When TaV (Pm-3m) is calculated with WC (remark: doubtful: it includes the strain energy of another functional's geometry), the energy of mixing from V and Ta in the Im-3m structure is 25.54 meV/atom.